rev-vdW-DF2 gives an ordered monolayer of the carboxylic acid C13H26O2 (R-COOH → RCOO* + H*, R = dodecyl, H* on a surface anion) on adsorbate-free monoclinic ZrO₂(001) surface (areal density 3.73 nm⁻², 1-molecule supercell) (remark: includes a rearrangement of the surface) a number of gauche defects in the tails of 0 per cell, an average number of bonds to the surface of 3 per molecule and a bond length ⟨r(O_mol–Zr_surf)⟩ of 2.37 angstrom. rev-vdW-DF2 gives an ordered monolayer of the carboxylic acid C13H26O2 (R-COOH → RCOO* + H*, R = dodecyl, H* on a surface anion) on bare MgO(100) surface (areal density 4.55 nm⁻², 2-molecule supercell) a number of gauche defects in the tails of 0 per cell, an average number of bonds to the surface of 2 per molecule and a bond length ⟨r(O_mol–Mg_surf)⟩ of 2.05 angstrom.